Simulation summary

formula & space group & functional & result \\
\hline
Li3YTe3 & R-3 & r2SCAN + SOC & VB spin splitting 0.00 meV; k-linear spin-splitting coefficient of the valence band 0.00 eV Å; conduction-band spin splitting Δ$_{c}$ 0.00 meV; k-linear conduction-band spin-splitting coefficient 0.00 eV Å \\
LaAgTe2 & Amm2 & r2SCAN + SOC & VB spin splitting 42 meV; conduction-band spin splitting Δ$_{c}$ 0.00 meV; k-linear conduction-band spin-splitting coefficient 0.20 eV Å \\
C8H7BaNO5 & P-1 & r2SCAN + SOC & VB spin splitting 0.00 meV; k-linear spin-splitting coefficient of the valence band 0.00 eV Å; conduction-band spin splitting Δ$_{c}$ 0.00 meV; k-linear conduction-band spin-splitting coefficient 0.00 eV Å \\
Cs$_{2}$NaLuI$_{6}$ & Fm$\bar{3}$m, cubic & r2SCAN + SOC & VB spin splitting 0.00 meV; k-linear spin-splitting coefficient of the valence band 0.00 eV Å; conduction-band spin splitting Δ$_{c}$ 0.00 meV; k-linear conduction-band spin-splitting coefficient 0.00 eV Å \\
CsBaPS$_{4}$ & Pnma, orthorhombic & r2SCAN + SOC & VB spin splitting 0.00 meV; k-linear spin-splitting coefficient of the valence band 0.00 eV Å; conduction-band spin splitting Δ$_{c}$ 0.00 meV; k-linear conduction-band spin-splitting coefficient 0.00 eV Å \\
CaMgAsCl & R$\bar{3}$m, rhombohedral & r2SCAN + SOC & VB spin splitting 0.00 meV; k-linear spin-splitting coefficient of the valence band 0.00 eV Å; conduction-band spin splitting Δ$_{c}$ 0.00 meV; k-linear conduction-band spin-splitting coefficient 0.00 eV Å \\
BiOAt & P4/nmm, tetragonal & r2SCAN + SOC & VB spin splitting 0.00 meV; k-linear spin-splitting coefficient of the valence band 0.00 eV Å; conduction-band spin splitting Δ$_{c}$ 0.00 meV; k-linear conduction-band spin-splitting coefficient 0.00 eV Å \\
Bi$_{2}$O$_{2}$S & P$\bar{3}$m1, trigonal & r2SCAN + SOC & VB spin splitting 0.00 meV; k-linear spin-splitting coefficient of the valence band 0.00 eV Å; conduction-band spin splitting Δ$_{c}$ 0.00 meV; k-linear conduction-band spin-splitting coefficient 0.00 eV Å \\
NaYAt4 & P2/m & r2SCAN + SOC & VB spin splitting 0.00 meV; k-linear spin-splitting coefficient of the valence band 0.00 eV Å; conduction-band spin splitting Δ$_{c}$ 0.00 meV; k-linear conduction-band spin-splitting coefficient 0.00 eV Å \\
CsSrPSe$_{4}$ & P2$_{1}$/m, monoclinic & r2SCAN + SOC & VB spin splitting 0.00 meV; k-linear spin-splitting coefficient of the valence band 0.00 eV Å; conduction-band spin splitting Δ$_{c}$ 0.00 meV; k-linear conduction-band spin-splitting coefficient 0.00 eV Å \\
Pd$_{2}$V$_{2}$O$_{7}$ & C2/c, monoclinic & r2SCAN + SOC & VB spin splitting 0.00 meV; k-linear spin-splitting coefficient of the valence band 0.00 eV Å; conduction-band spin splitting Δ$_{c}$ 0.00 meV; k-linear conduction-band spin-splitting coefficient 0.00 eV Å \\
Sc$_{3}$VO$_{7}$ & C222$_{1}$, orthorhombic & r2SCAN + SOC & VB spin splitting 0.00 meV; conduction-band spin splitting Δ$_{c}$ 0.00 meV \\